Computed values

With r2SCAN + spin-orbit coupling, we obtain for electrons in Ba3Sc2MoO9 in P-3m1 a thermoelectric power (TEP) at 300 K with doping of 1e+18 per cubic centimetre of -693 μV/K, a thermoelectric power (TEP) at 300 K with doping of 1e+19 per cubic centimetre of -495 μV/K, a thermoelectric power (TEP) at 300 K with doping of 1e+20 per cubic centimetre of -299 μV/K and a thermoelectric power (TEP) at 300 K with doping of 1e+21 per cubic centimetre of -118 μV/K. With r2SCAN + spin-orbit coupling, we obtain for p-type carriers in cubic Rb₂KHoF₆ (remark: The holes are so heavy that they may hop rather than move in bands, which the calculation assumes) a thermoelectric power (TEP) at 300 K with doping of 1e+18 per cubic centimetre of 832 μV/K, a thermoelectric power (TEP) at 300 K with doping of 1e+19 per cubic centimetre of 633 μV/K, a thermoelectric power (TEP) at 300 K with doping of 1e+20 per cubic centimetre of 436 μV/K and a thermoelectric power (TEP) at 300 K with doping of 1e+21 per cubic centimetre of 244 μV/K.